Calculated properties

* Ca+Ti co-substituted Al0.67Sc0.33N in the zinc blende structure (cation site fractions: Ca 8.33%, Ti 8.33%), stress-free, one quasi-random Al24Sc16Ti4Ca4N48 cell: r2SCAN+rVV10 mean Bader charge on Al atoms 2.48 e, mean Bader charge on Sc atoms 1.86 e, mean Bader charge on Ca atoms 1.42 e, mean Bader charge on Ti atoms 2.01 e, mean Bader charge on N atoms -2.14 e
* rock salt AlN with In on 4.17% of the cation sites and Lu on 4.17% of the cation sites, stress-free, one quasi-random Al44In2Lu2N48 cell: r2SCAN+rVV10 mean Bader charge on Al atoms 2.54 e, mean Bader charge on Lu atoms 1.94 e, mean Bader charge on In atoms 1.74 e, mean Bader charge on N atoms -2.48 e
* antipolar Pbca phase of HfO2 with Al and Ta substituted on 6.25% and 6.25% of the cation sites, respectively, clamped to the polar phase's (001) plane at 0% biaxial strain, in its own lowest orientation, one quasi-random Hf28Al2Ta2O64 cell: r2SCAN+rVV10 mean Bader charge on Al atoms 2.60 e, mean Bader charge on Hf atoms 2.73 e, mean Bader charge on Ta atoms 3.04 e, mean Bader charge on O atoms -1.37 e
* zinc blende AlN doped with 4.17% Sb on the cation sites, stress-free, one quasi-random Al46Sb2N48 cell: r2SCAN+rVV10 mean Bader charge on Al atoms 2.49 e, mean Bader charge on Sb atoms 1.41 e, mean Bader charge on N atoms -2.45 e
* Ga+Gd co-substituted AlN in the zinc blende structure (cation site fractions: Ga 4.17%, Gd 4.17%), stress-free, one quasi-random Al44Ga2Gd2N48 cell: r2SCAN+rVV10 mean Bader charge on Al atoms 2.49 e, mean Bader charge on Gd atoms 1.85 e, mean Bader charge on Ga atoms 1.62 e, mean Bader charge on N atoms -2.43 e
* zinc blende AlN with B on 8.33% of the cation sites and La on 8.33% of the cation sites, stress-free, one quasi-random Al40B4La4N48 cell: r2SCAN+rVV10 mean Bader charge on Al atoms 2.48 e, mean Bader charge on La atoms 1.80 e, mean Bader charge on B atoms 2.19 e, mean Bader charge on N atoms -2.40 e
* Be+Ti co-substituted AlN in the zinc blende structure (cation site fractions: Be 16.7%, Ti 16.7%), stress-free, one quasi-random Al32Be8Ti8N48 cell: r2SCAN+rVV10 mean Bader charge on Al atoms 2.49 e, mean Bader charge on Ti atoms 2.02 e, mean Bader charge on Be atoms 1.73 e, mean Bader charge on N atoms -2.28 e
* zinc blende AlN with Zn on 4.17% of the cation sites and O on 4.17% of the anion sites, stress-free, one quasi-random Al46Zn2N46O2 cell: r2SCAN+rVV10 mean Bader charge on Al atoms 2.50 e, mean Bader charge on Zn atoms 1.08 e, mean Bader charge on N atoms -2.47 e, mean Bader charge on O atoms -1.72 e
* layered hexagonal (held flat) AlN with Sr on 12.5% of the cation sites and Ti on 12.5% of the cation sites, stress-free, one quasi-random Al36Sr6Ti6N48 cell: r2SCAN+rVV10 mean Bader charge on Al atoms 2.50 e, mean Bader charge on Ti atoms 2.05 e, mean Bader charge on Sr atoms 1.40 e, mean Bader charge on N atoms -2.31 e
* Sr+Zr co-substituted AlN in the zinc blende structure (cation site fractions: Sr 8.33%, Zr 8.33%), stress-free, one quasi-random Al40Sr4Zr4N48 cell: r2SCAN+rVV10 mean Bader charge on Al atoms 2.48 e, mean Bader charge on Zr atoms 2.27 e, mean Bader charge on Sr atoms 1.41 e, mean Bader charge on N atoms -2.38 e
* layered hexagonal (held flat) AlN with B on 4.17% of the cation sites and Lu on 4.17% of the cation sites, stress-free, one quasi-random Al44B2Lu2N48 cell: r2SCAN+rVV10 mean Bader charge on Al atoms 2.52 e, mean Bader charge on B atoms 2.21 e, mean Bader charge on Lu atoms 1.91 e, mean Bader charge on N atoms -2.48 e